{"compound": "GaSbAs2", "space_group": "No. 166", "method": "r²SCAN", "density of states within about 0.2 eV of the Fermi energy [states/eV per atom]": 0.305, "average electron speed at the Fermi level [10⁵ m/s]": 12.79, "polarization-averaged intraband plasma energy [eV]": 8.299, "intraband plasma energy for polarisation parallel to the basal plane [eV]": 8.183, "c-axis unscreened plasma energy [eV]": 8.527, "⟨ρλ⟩ (orientational average) [10⁻¹⁶ Ω m²]": 10.08}
{"compound": "InNaCs2Cl6", "space_group": "No. 225", "method": "HSE06", "lowest ω_opt(Γ) (< 0 if imaginary) [cm-1]": 29.75}
{"compound": "Al2GaN3", "space_group": "No. 139", "method": "GGA-PBEsol", "remark": "doubtful", "lattice contribution to the c-axis thermal conductivity at 300 K [W m-1 K-1]": 20.09}
{"compound": "Ga4Sr2BaO9", "space_group": "No. 155", "method": "r²SCAN", "remark": "doubtful", "ΔEf [eV atom⁻¹]": -2.38}